Simulation summary

With one-shot HSE06 on r²SCAN+rVV10 orbitals and geometries, we obtain for a free-standing α-Al2O3(0001) slab (corundum, R-3c) with 8 cation layers (reference cell for hkl: 4.8 × 4.8 × 13.0 Å, adsorbate loading per face: 2 H2O per 20 Å²) (remark: the same calculation in r2SCAN+rVV10 missed its lab check) a γ_surf (mean of both faces, relative to the crystal and free H2O at 0 K) of -0.2 J/m^2 and a mean H2O uptake energy per molecule, relative to the adsorbate-free film (negative if downhill) of -1.167 eV. With HSE06 on r²SCAN geometries, we obtain for a Zn atom (neighbours O at 1.91, 1.97, 2.05 and 2.12 Å; nearest metal In at 3.04 Å; 2.04 Å from the defect) at an O vacancy (charge +1; the missing O was bonded to 2 Ga and 1 Zn; nearest metals Ga at 1.7 Å, Zn at 2.0 Å, Ga at 2.6 Å, Zn at 3.4 Å and Ga at 3.5 Å) in amorphous In-Ga-Zn oxide (In:Ga:Zn = 1:2:1) (remark: not checked against measurements; a learned potential made the glass; the isotropic part lacks core polarization; this form is never the stable one in HSE06) a contact hyperfine coupling to the Zn-67 nucleus of 10.3 MHz, a principal ⁶⁷Zn HFCC (smallest in magnitude) of 6.7 MHz, an intermediate-magnitude principal value of the ⁶⁷Zn hyperfine tensor of 9.7 MHz and a principal ⁶⁷Zn hyperfine coupling constant of largest magnitude of 14.6 MHz. With rev-vdW-DF2, we obtain for O_Rh in Rh(100) (site depth 3.7 Å) (oxygen relaxes away from the ideal site) (remark: this method missed its lab check on pure metals) a substitution energy of O for Rh (O referenced to gas-phase H2O minus H2, Rh to solid Rh) of 3.72 eV. Calculations on the Sc adatom defect in free-standing monolayer WS2 (2H phase) with rev-vdW-DF2 (remark: not checked against measurements) yield a binding energy of the free neutral atom to the sheet (positive if bound) of 1.86 eV. Calculations on the gas-phase dissociative electron attachment e⁻ + CH2=CMeCOOMe → CH3C(CH2)C(O)OCH2⁻ + H (parent molecule: methyl methacrylate) with CCSD(T)//ωB97X-D3(BJ) (remark: not checked against measurements) yield a thermodynamic energy threshold E_thr at 0 K of 3.57 eV. With hybrid DFT (HSE06), we obtain for C_i–Au_Si in diamond cubic Si (Fd-3m) (charge -2, spin 1/2, about Cs symmetry, nucleus: Si with 4 Si at 2.33 to 2.37 Å, 3.29 Å from the atom with the most spin, mean of 2 alike) a spin density integrated over the atom's Voronoi cell of 0.048 electrons, a net s-electron spin within the atom's projector augmented-wave sphere of 0.008 electrons and a net p-electron spin within the atom's projector augmented-wave sphere of 0.018 electrons. With transition-state theory on HSE06-D3(BJ)//r²SCAN+rVV10, we obtain for the reaction O-H* + Ru(EtCp)2 → O-Ru(EtCp)* + EtCpH (Ru(EtCp)2 = bis(ethylcyclopentadienyl)ruthenium) at a full inhibitor layer of aniline (bound by aniline + OH* → C6H6N* + H2O; 4.2 per nm²), less one molecule per cell, on OH-terminated amorphous HfO2 (6.7 OH nm⁻²) (1.19 nm² surface unit cell, gas-phase pressure of 10 Pa) (remark: not checked against measurements; no saddle was found; one patch of a glass that a learned potential made; the products lie above the transition state; with estimated vibrations) a log₁₀ of the net reaction rate per surface site (s⁻¹) at 150 °C, side reactions ignored of -15.3, a log₁₀ of the net reaction rate per surface site (s⁻¹) at 250 °C, side reactions ignored of -12.1 and a log₁₀ of the net reaction rate per surface site (s⁻¹) at 350 °C, side reactions ignored of -10.3. With DFT (LDA), we obtain for an α-In2Se3-structured Ga2S3 single layer (at -2% biaxial strain, in a form with sixfold metals and the middle anion moved along a lattice vector, on the polar form's lattice) (remark: not checked against measurements) a total energy minus that of the polar structure of 92.71 meV per 5-atom cell.